Formula  System  Method  Remark  Result
a-Al2O3 (7.2 OH/nm²)  Si atom (bonded to 2 F, and to O of the surface) of intact adsorbed SiF2, adsorbed at a surface density of 0.90 × 10¹⁴ per cm²  HSE06 ΔSCF on r2SCAN+rVV10 geometries  not checked against measurements; one small patch, and a learned potential made the glass; the surface is metastable, as it has a lower form; a bond of the surface opens  Si 2p3/2 binding energy shift relative to Si bonded to 2 F in gas-phase SiF2 -3.09 eV
adsorbate-free Cu(111)  Si atom (bonded to 3 H and N) of intact adsorbed trisilylamine, adsorbed at a surface density of 1.14 × 10¹⁴ per cm²  PBEsol ΔSCF on r2SCAN+rVV10 geometries  not checked against measurements  Si 2p3/2 binding energy plus the adsorbate-free surface's work function, minus the 2p3/2 binding energy of Si bonded to 3 H and N in gaseous SiH3(NSi2H6) -1.19 eV
clean (100) facet of the cubic polymorph of TaN (distorted structure)  Si atom (in H4NSi2; bonded to 3 H and N) of reacted trisilylamine (split into SiH2 (on N and Ta), 3 × H (on Ta) and H4NSi2 (on N and Ta)), adsorbed at a surface density of 0.65 × 10¹⁴ per cm²  PBEsol ΔSCF on r2SCAN+rVV10 geometries  not checked against measurements; the thin slab distorts; the surface is metastable, as it has a lower form; the slab is probably too thin, so it may be 0.4 eV off; other products may be lower  Si 2p3/2 binding energy plus the adsorbate-free surface's work function, minus the 2p3/2 binding energy of Si bonded to 3 H and N in gaseous SiH3(NSi2H6) -2.34 eV
Mo(110), with half a layer of O in threefold hollows (2×1)  Si atom (in Cl4Si2; bonded to 2 Cl and Si, and to O of the surface; one of 2 alike) of reacted Si2Cl6 (split into Cl4Si2 (on O) and 2 × Cl (on Mo)), coverage 0.89 per nm²  r2SCAN ΔSCF on r2SCAN+rVV10 geometries  not checked against measurements; other products may be lower  chemical shift of the silicon 2p3/2 binding energy relative to Si with 3 Cl and one Si as neighbours in Si2Cl6 vapour after adding the work function of the surface without adsorbate -1.51 eV; initial-state component of the Si 2p3/2 binding-energy shift with respect to Si bonded to 3 Cl and another Si in the free Si2Cl6 molecule (vacuum-referenced by adding the adsorbate-free surface's work function) 0.27 eV; core-hole relaxation part of the work-function-corrected ΔE_B(Si 2p3/2) w.r.t. Si attached to 3 Cl and Si in gas-phase Si2Cl6 (adsorbate-free surface's φ added) -1.78 eV